Simulation summary

crystal & symmetry & case & theory & remark & isotropic hyperfine interaction with the ²⁹Si nucleus [MHz] & anisotropic ²⁹Si hyperfine constant b (A∥ = a + 2b) [MHz] \\
\hline
4H-SiC & - & Mg–Mg defect pair (Mg$_{Si}$–Mg$_{Si}$), 4H polytype, charge 0, spin 2, on the hexagonal site of Si and the quasi-cubic site of Si, about C1 symmetry, nucleus: Si with 4 C at 1.84 to 1.88 Å, 3.89 Å from the atom with the most spin & DD-PBE0 on HSE06 geometries & a state with opposed spins is lower; the ground state is unsure; the isotropic part lacks core polarization & 11.6 & 0.21 \\
diamond cubic Si & Fd-3m & S on Si's site next to interstitial N, charge 0, spin 1/2, about Cs symmetry, nucleus: Si with 1 N at 1.77 Å and 3 Si at 2.24 to 2.34 Å, 4.38 Å from the atom with the most spin & r²SCAN on HSE06 geometries & the cell is far too small for this state; the isotropic part lacks core polarization & -47.1 & -1.18 \\